compound; symmetry; functional; electronic density of states near the Fermi level (within about 0.2 eV) [states/eV per atom]; modulus of rigidity (Hill average) [GPa]; Hill Young's modulus E_H [GPa]; C11 [GPa]; C12 [GPa]; C13 [GPa]
Ni2Te; P6_3/mmc, #194; DFT (r2SCAN); 0.753; 29.40; 81.73; 165.7; 136.1; 92.28